Computed values

| Formula | Space group | Method | Average DOS within approximately ±0.2 eV of the Fermi level [states/eV per atom] | Degree of spin polarisation around E_F [%] | Largest atomic spin magnetic moment [μ_B] |
|---|---|---|---|---|---|
| Na2Mn2CS | P4mm, no. 99 | LAK | 0.421 | -7.74 | 2.060 |
| Y2CrMnO6 | P-6m2, no. 187 | r2SCAN | 0.132 | 100 | 3.718 |